Calculated properties

At the r²SCAN+rVV10 level, the band of the bend of OH bonded to Si (mixed with the rock of CH3 bonded to Si; Si-O stretch of OH bonded to Si; 2 modes per cell) on alpha-cristobalite SiO2(101) with mixed OSiMe3/OH termination (2.4 and 2.4 groups/nm², respectively) (in-plane cell area of 1.6 nm²) (remark: one of several forms of this termination; less sure, as it couples to atoms that were held) shows a contribution of the assigned motion to the band of 39 %.

According to LAK on r²SCAN geometries, an In atom (neighbours O at 2.07, 2.13, 2.15, 2.23 and 2.24 Å; nearest metal Zn at 3.03 Å; 2.29 Å from the defect) at an O vacancy (charge +1; the missing O was bonded to 3 In; nearest metals In at 1.8 Å, In at 2.3 Å, In at 3.4 Å, In at 3.6 Å and In at 3.7 Å) in amorphous InZnO_x (In/Zn = 2/1) (remark: not checked against measurements; a learned potential made the glass; it may ionize in a larger cell; the isotropic part lacks core polarization; this form is never the stable one in HSE06) has a ¹¹⁵In Fermi contact hyperfine coupling of 594 MHz, a weakest principal hyperfine coupling to the indium-115 nucleus of 557 MHz, a principal value of A(¹¹⁵In) with the second-largest magnitude of 560 MHz and an A_max(¹¹⁵In) (hyperfine principal value of largest magnitude) of 666 MHz.

According to harmonic transition-state theory on RPBE//rev-vdW-DF2, the SiCl3N(CH3)2* → N(CH3)2* + SiCl3* step on the Si-terminated IrSi(011) surface, indexed with b < a < c (remark: only an estimate, as no saddle converged; further bonds break past the saddle; the reactant is unbound in this method, so this means little) has a lg(k_fwd/s⁻¹) at 200 °C of 8.9, a lg(k_fwd/s⁻¹) at 300 °C of 9.5 and a lg(k_fwd/s⁻¹) at 400 °C of 10.0.

At the rev-vdW-DF2 level, the Co(CH3N(CH2)CH2CH2N(CH3)CH3) adspecies on (110)-oriented CoAl ending in a mixed Al/Co layer shows a shortest bond from adsorbate Co to surface Co of 2.28 Å, a shortest adsorbate-to-substrate Co–Al bond distance of 2.40 Å, a shortest adsorbate-to-substrate C–Co bond distance of 2.09 Å, a shortest adsorbate-to-substrate C–Al bond distance of 2.44 Å, a shortest adsorbate-to-substrate H–Co bond distance of 1.77 Å and an intra-adsorbate C–H bond length of 1.17 Å.